According to rev-vdW-DF2, a cluster of 6 palladium atoms on an octahedrally coordinated (1T) HfS₂ monolayer (best structure from the search, no reaction with the substrate) (remark: the same calculation in r2SCAN+rVV10 missed its lab check; a larger cell may hold a lower, longer shape; rests on an intact structure that is metastable against reacting with the surface) has an energy cost of dividing into two surface-bound clusters with 4 and 2 atoms of 0.00 eV.